formula	symmetry	functional	result
Ca2Y2Rh3	R-3m	DFT (r2SCAN)	(ρλ)_max (worst transport axis) 27.9 ×10⁻¹⁶ Ω m²
ThPt2Si2	P4/nmm	hybrid DFT (HSE06)	theoretical band-gap energy 0.00 eV
Y2Bi2O7	Cm	DFT (r2SCAN)	hole eff. mass (20° from [101]) 2.6 m0; effective mass of holes in the b direction 3.2 m0; [10−1] hole mass 4.7 m0
VI2·2H2O	P-1	r2SCAN+U+rVV10	mean atoms-in-molecules (AIM) charge on V 1.37 e; mean atoms-in-molecules (AIM) charge on O -1.25 e; mean atoms-in-molecules (AIM) charge on H 0.60 e; mean atoms-in-molecules (AIM) charge on I -0.64 e
La2NiGa12	P4/nbm	DFT (r2SCAN)	(ρλ)_max (worst transport axis) 59.3 ×10⁻¹⁶ Ω m²
TiNi4Pt7	P-1	DFT (r2SCAN)	J_s 0.31 T; spin polarization ratio at the Fermi level -45 %
TiMnIrZn	F-43m	DFT (r2SCAN)	Im ε_inter at ħω = 3 eV 25; Im ε_inter at ħω = 5 eV 8.7
TiTaFe2	P4/mmm	DFT (r2SCAN)	titanium electric field gradient (V_zz) 0.62 ×10²¹ V/m²; EFG asymmetry parameter η at the Ti site 0.00; absolute value of eQV_zz/h at the titanium nucleus 3.73 MHz; highest Ti NQR frequency 0.800 MHz; tantalum electric field gradient (V_zz) -3.60 ×10²¹ V/m²; EFG asymmetry parameter η at the Ta site 0.00
NiAgSb2	P-3m1	DFT (r2SCAN)	Sb 5p electron count per atom (filled states) 3.5; mean energy of the filled antimony 5p states measured from the Fermi level -3.63 eV
VWMo2	P4/mmm	DFT (r2SCAN)	real part of the dielectric function at 633 nm -2.5; imaginary part of the dielectric function at 633 nm 27
AuRhSnS3	Cmcm	DFT (r2SCAN)	unscreened plasma energy of the conduction electrons 1.52 eV; lowest of the three principal unscreened plasma energies 1.38 eV; energy of the lowest-lying plasmon 19.24 eV; solar absorptance at zero transmittance 59 %; daylight transmittance of a 10 nm film 34 %; width of the energy range where the principal components of Re ε differ in sign 0.00 eV
TaNb2Au	Cmmm	DFT (r2SCAN)	450 nm reflectance 56 %; 550 nm reflectance 59 %; 633 nm reflectance 65 %; 650 nm reflectance 67 %
TaZn2In	P4/mmm	DFT (r2SCAN)	Im ε_inter at ħω = 0.5 eV 14; Im ε_inter at ħω = 0.75 eV 12; Im ε_inter at ħω = 1 eV 10; Im ε_inter at ħω = 1.25 eV 10; Im ε_inter at ħω = 1.5 eV 13; Im ε_inter at ħω = 2 eV 17
Ba2AmIrO6	Fm-3m	DFT (r2SCAN)	J_s 0.31 T; spin polarization ratio at the Fermi level 100 %
Mg5Pt6Ge	Cmmm	DFT (r2SCAN)	average Bader volume of Mg 5.1 Å3; average Bader volume of Pt 24.2 Å3; average Bader volume of Ge 13.4 Å3
BaAg2GeSe3S	P1	r2SCAN + spin-orbit coupling	spin-orbit-induced spin splitting in the valence band 0.00 meV; conduction band spin-splitting energy 0.00 meV; spin-splitting strength α in the conduction band 0.09 eV Å